{"formula": "Li₃TaO₄", "sg": "Pmn2₁", "xc": "r²SCAN", "peak electromechanical coupling k² of the shear thickness mode [%]": 33.4, "thin-film piezo coefficient e31f (max.) [C m⁻²]": 1.34, "maximum energy harvesting figure of merit [GPa]": 20.6}
{"formula": "Cu₂MgGeTe₄", "sg": "I4̄2m", "xc": "r2SCAN+rVV10 and r2SCAN", "peak electromechanical coupling k² of the shear thickness mode [%]": 0.0, "thin-film piezo coefficient e31f (max.) [C m⁻²]": 0.05, "maximum energy harvesting figure of merit [GPa]": 0}
{"formula": "Cu2WSe4", "sg": "I-42m", "xc": "r2SCAN+rVV10 and r2SCAN", "peak electromechanical coupling k² of the shear thickness mode [%]": 0.4, "thin-film piezo coefficient e31f (max.) [C m⁻²]": 0.06, "maximum energy harvesting figure of merit [GPa]": 0.06}
{"formula": "BaB4O7", "sg": "Pmn21", "xc": "r²SCAN", "peak electromechanical coupling k² of the shear thickness mode [%]": 1.8, "thin-film piezo coefficient e31f (max.) [C m⁻²]": 0.81, "maximum energy harvesting figure of merit [GPa]": 7.7}
{"formula": "MgCoCr₄O₈", "sg": "I4̄m2", "xc": "r2SCAN+U and HSE06", "peak electromechanical coupling k² of the shear thickness mode [%]": 0.2, "thin-film piezo coefficient e31f (max.) [C m⁻²]": 0.15, "maximum energy harvesting figure of merit [GPa]": 0.3}
{"formula": "BaRhSbO₆", "sg": "P312", "xc": "r2SCAN and HSE06", "peak electromechanical coupling k² of the shear thickness mode [%]": 1.0, "thin-film piezo coefficient e31f (max.) [C m⁻²]": 0.35, "maximum energy harvesting figure of merit [GPa]": 0.96}
{"formula": "Zr₇O₁₁N₂", "sg": "P1", "xc": "r²SCAN", "peak electromechanical coupling k² of the shear thickness mode [%]": 5.8, "thin-film piezo coefficient e31f (max.) [C m⁻²]": 1.64, "maximum energy harvesting figure of merit [GPa]": 9.7}
{"formula": "Ag2FeSnS4", "sg": "I-42m", "xc": "r2SCAN and PBEsol+U", "peak electromechanical coupling k² of the shear thickness mode [%]": 1.6, "thin-film piezo coefficient e31f (max.) [C m⁻²]": 0.22, "maximum energy harvesting figure of merit [GPa]": 0.5}
{"formula": "BeSeO₃·H₂O", "sg": "P2₁2₁2₁", "xc": "r²SCAN", "peak electromechanical coupling k² of the shear thickness mode [%]": 0.8, "thin-film piezo coefficient e31f (max.) [C m⁻²]": 0.16, "maximum energy harvesting figure of merit [GPa]": 0.66}
{"formula": "γ-CuBr", "sg": "F-43m", "xc": "r²SCAN", "peak electromechanical coupling k² of the shear thickness mode [%]": 6.6, "thin-film piezo coefficient e31f (max.) [C m⁻²]": 0.33, "maximum energy harvesting figure of merit [GPa]": 1.7}
{"formula": "SiSe₂", "sg": "I4̄2d", "xc": "r2SCAN+rVV10 and r2SCAN", "peak electromechanical coupling k² of the shear thickness mode [%]": 0.3, "thin-film piezo coefficient e31f (max.) [C m⁻²]": 0.12, "maximum energy harvesting figure of merit [GPa]": 0.18}
{"formula": "Ag₂BiAlS₄", "sg": "Pmn2₁", "xc": "r²SCAN", "peak electromechanical coupling k² of the shear thickness mode [%]": 5.6, "thin-film piezo coefficient e31f (max.) [C m⁻²]": 0.39, "maximum energy harvesting figure of merit [GPa]": 1.8}